Crystal & System & Method & Remark & Log10 of the equilibrium fractional coverage by the intact molecule, ignoring reactions (250 °C) \\
\hline
amorphous SiO$_2$ film surface with an areal OH density of 4.1/nm² & HfCl4 adsorbed on a full inhibitor layer of 1,3-diisopropylimidazol-2-ylidene (bound by IiPr + H* → C9H17N2*; 0.7 per nm²), 10 Pa gas pressure, 1.45 nm² cell & transition-state theory on HSE06-D3(BJ)//r²SCAN+rVV10 & not checked against measurements; one patch of a glass that a learned potential made; the slab has a lower form; with estimated vibrations & 0.0 \\